DFT results

GaAlO3 in R3m
functional: GGA-PBEsol
a: 3.087 Å
cell length c: 35.27 Å
density ρ: 4.953 g cm⁻³
nearest-neighbor distance averaged over all atoms: 1.902 Å
minimum first-shell distance around O: 1.783 Å
longest O bond length in the first coordination shell: 2.059 Å

VWO5 in Amm2, in the unit cell of IrWO5
functional: GGA-PBEsol
density of states within about 0.2 eV of the Fermi energy: 0.411 states/eV per atom
DOS spin polarization near EF: 82.76 %
maximum local spin moment: 0.643 Bohr magnetons

Tl2KVF6 in Fm-3m
functional: SevenNet-0 (machine-learned potential)
average volume per atom: 18.4 A^3/atom

FeNiO2 in Imma
functional: PET-OMat-S (machine-learned potential)
average volume per atom: 10.0 A^3/atom

Cd2Zn2S3Se in P3m1, (0001) in-plane biaxial strain of +3%, no out-of-plane cell relaxation
functional: Stillinger-Weber (force field)
remark: without LO-TO splitting
maximum zone-center phonon frequency (no LO-TO splitting): 418 cm-1

FePtCo6 in P4/mmm
functional: EAM (force field)
bulk modulus B0: 175 GPa

LaMnGa2 in P4/mmm, (001) plane strained biaxially by +2.4%
functional: r²SCAN
computed Eg: 0.00 eV

Li8ZrO6 in R-3
functional: GGA-PBEsol
formation energy from the elements: -2.28 eV per atom
experiment: formation enthalpy -3564.8 kJ/mol, or -2.4631 eV/atom (298 K)

Li2FeO3 in C2/m
functional: PET-OMat-S (machine-learned potential)
average volume per atom: 8.9 A^3/atom

CaSrTi2O6 in P4mm, (001) plane strained biaxially by -1.5%
functional: MACE-MPA-0 (machine-learned potential)
strain-induced change in total energy: 3.468 meV per atom
mean biaxial stress (tension positive): -2.298 GPa

Al3P2As in Imm2, +1% [001] uniaxial strain
functional: GGA-PBEsol
static dielectric constant ε0: 10.9

MgZnH2F2 in Cmmm
functional: GGA-PBEsol
formation energy from the elements: -1.47 eV per atom

TiMoN2 in P-6m2
functional: GGA-PBE
minimum optical phonon frequency ω_min at the Γ point (imaginary modes negative): 168.6 cm-1

ErNi5Sn in Pnma
functional: GGA-PBE
formation energy from the elements: -0.38 eV per atom

Sn2STe in P4/mmm, at 2 GPa
functional: MACE-MPA-0 (machine-learned potential)
remark: without LO-TO splitting
maximum zone-center phonon frequency (no LO-TO splitting): 126 cm-1

CuBiO3 in R-3c
functional: SevenNet-0 (machine-learned potential)
average volume per atom: 14.2 A^3/atom

vacancy-ordered double perovskite Cs2SnBr6
functional: GGA-PBEsol
formation energy from the elements: -1.43 eV per atom

MnFe3N in P4/mmm
functional: PW91
computed Eg: 0.00 eV

Sr3SnTi2O9 in P4/mmm
functional: GGA-PBEsol
electron effective mass m*: 0.59 m_0

AgBiO2 in P4mm, 3 GPa
functional: HSE
computed Eg: 0.73 eV

HfZrSi2O8 in Amm2, 6 GPa
functional: HSE06@PBE
computed Eg: 4.26 eV

MgCdCu4Si2Se8 in Pm, (001) in-plane biaxial strain of +2%, no out-of-plane cell relaxation
functional: GGA-PBE
computed minimum direct band gap: 0.561 eV

2H-SnS2 in P-3m1, +3% shear strain between [11-20] and [1-100]
functional: PET-MAD-S 1.6+D3(BJ) (machine-learned potential)
strain-induced change in total energy: 2.818 meV per atom
shear stress: 1.311 GPa

LiAuS2 in P1
functional: GGA-PBE
electron effective mass m*: 0.70 m_0